Calculated properties

compound & system & functional & remark & electric quadrupole coupling constant C_Q of the O-17 nucleus [MHz] & η (EFG) \\
\hline
amorphous InGaZnO4 & O atom (bonded to 1 In and 2 Ga; 2.61 Å from the defect) at an O vacancy holding one H (charge -1; as H on metal; the missing O was bonded to 2 In and 1 Ga; nearest metals In at 1.9 Å, In at 2.5 Å, Ga at 3.1 Å, Ga at 3.7 Å and Ga at 3.8 Å) & DFT-r2SCAN & such values missed their lab check; a learned potential made the glass; it may ionize in a larger cell; metals trap two of the electrons, and in HSE06 such forms are almost never as stable as charge +1 & 6.89 & 0.05 \\